First-principles data

| crystal | symmetry | functional | K0 [GPa] |
|---|---|---|---|
| Rh4Sb3AsSe4 | R3 | SevenNet-l3i5+D3(BJ) (machine-learned potential) | 123 |